According to r2SCAN+rVV10, the band of the skeletal bend at SiH2 bonded to N and O (mixed with the skeletal bend at C bonded to three C and N; rock of CH3 bonded to C; one mode per cell) at the reacting site before the step O-H* + O-SiH2(NHtBu)* → (O)2SiH2* + tBuNH2 (earlier: SiH2(NHtBu)2 binds at O-H and loses NHtBu as tBuNH2) on amorphous InGaZnO4 with 6.9 OH per nm² (1.2 nm² cell) (remark: such values missed their lab check in r2SCAN+rVV10; one small patch, and a learned potential made the glass) has a harmonic wavenumber of 506 1/cm and a harmonic vibrational frequency upon H-to-D isotopic substitution of 445 1/cm.

According to r2SCAN+rVV10, the band of the bend of OH bonded to Si (mixed with the Si-O stretch of OH bonded to Si; motion of the slab's own bonds; 2 modes per cell) at the reacting site before the step O-H* + SiMe3(NMe2) → O-SiMe3* + HNMe2 on α-cristobalite SiO2(101) slab bearing 4.9 single silanols (≡Si-OH) per square nanometer of surface (cell area 1.6 nm²) (remark: such values missed their lab check in r2SCAN+rVV10) has an intensity-weighted centroid of the harmonic frequencies of 984 1/cm.

At the HSE06 at r2SCAN's lattice level, P on Si's site next to a vacancy of Si in 4H-SiC (P63mc) (4H polytype, charge -3, Cs symmetry, local vibrational mode: the 3rd highest of 3 found about its light atoms, mostly of atoms other than the defect's P, in a phonon gap) (remark: its lab check passed, but had no case like this; the defect has a further local mode, which wasn't calculated) shows a harmonic wavenumber of 703 1/cm.

According to r2SCAN+rVV10, the band of the antisymmetric deformation of GeH3 bonded to Si (4 modes per cell) at the reacting site after the step Ge2H6(g) → GeH3* + GeH3* (at two neighbouring top atoms (bare Si and bare Si)) on Si(111) with adsorbed H covering the rest of the surface (cell area 1.2 nm²) (remark: the product may have lower forms) has an intensity-weighted centroid of the harmonic frequencies of 876 1/cm and a harmonic vibrational frequency upon H-to-D isotopic substitution of 623 1/cm.

At the r2SCAN+rVV10 level, the band of the antisymmetric deformation of CH3 bonded to In and Mo (the lower in wavenumber of 2 such; one mode per cell) at the reacting site after the step InMe3 → InMe2* + Me* on clean Mo(110) (cell area 1.1 nm²) (remark: such values missed their lab check in r2SCAN+rVV10; the product may have lower forms) shows a harmonic wavenumber of 1290 1/cm and a harmonic vibrational frequency upon H-to-D isotopic substitution of 933 1/cm.

According to r2SCAN+rVV10, the band of the N-H stretch of hydrogen-bonded NH bonded to two Si (one mode per cell) at the reacting site before the step O-H* + Hf(NMe2)4 → O-Hf(NMe2)3* + HNMe2 on β-Si3N4(0001) (OH: 6.0 nm⁻², NH: 6.0 nm⁻²) (cell area 1.5 nm²) (remark: such values missed their lab check in r2SCAN+rVV10) has a harmonic wavenumber of 3406 1/cm and a harmonic vibrational frequency upon H-to-D isotopic substitution of 2488 1/cm.

At the rev-vdW-DF2 level, the band of the antisymmetric C-H stretch of CH2 bonded to O and Ru (one mode per cell) at the reacting site after the step OMe* → H2C=O* + H* (earlier: OMe is adsorbed alone) on clean Ru(0001) (cell area 1.0 nm²) (remark: such values missed their lab check in r2SCAN+rVV10; the product may have lower forms) shows a harmonic wavenumber of 2965 1/cm.